Computed values

non-crystalline Al₂O₃ with 7.2 surface OH groups per square nanometer, reaction O-H* + MoO2Cl2 → O-MoO2Cl* + HCl at a full inhibitor layer of aniline (bound by aniline + OH* → C6H6N* + H2O; 4.5 per nm²), less one molecule per cell,, 1.11 nm² periodic slab, gas held at 10 Pa; transition-state theory on HSE06-D3(BJ)//r2SCAN+rVV10 (remark: not checked against measurements; a structure isn't fully relaxed; from a constrained structure, not a true saddle; one patch of a glass that a learned potential made; the slab has a lower form; with estimated vibrations); base-10 logarithm of the per-site net rate in s⁻¹ at 250 °C, assuming no competing reactions -2.9; base-10 logarithm of the per-site net rate in s⁻¹ at 400 °C, assuming no competing reactions -2.5; base-10 logarithm of the per-site net rate in s⁻¹ at 550 °C, assuming no competing reactions -2.2
non-crystalline Si₃N₄ with 4.3 surface NH₂ and 4.3 surface NH per square nanometer, reaction [C2H3O2]* + MoO2(acac)2 → acac* + [C2H3O2]MoO2(acac) (MoO2(acac)2 = bis(acetylacetonato)dioxomolybdenum) at a full inhibitor layer of acetic acid (bound by AcOH + NH2* → C2H3O2* + NH3; 4.3 per nm²), less one molecule per cell,, 1.16 nm² periodic slab, gas held at 10 Pa; transition-state theory on rev-vdW-DF2//r2SCAN+rVV10 (remark: not checked against measurements; a higher saddle may lie on the way; a structure isn't fully relaxed; crowded by its periodic images; from a constrained structure, not a true saddle; its edge-sharing tetrahedra may be unusually reactive; one patch of a glass that a learned potential made; the slab has a lower form; with estimated vibrations); base-10 logarithm of the per-site net rate in s⁻¹ at 150 °C, assuming no competing reactions -33.6; base-10 logarithm of the per-site net rate in s⁻¹ at 250 °C, assuming no competing reactions -27.9; base-10 logarithm of the per-site net rate in s⁻¹ at 350 °C, assuming no competing reactions -24.1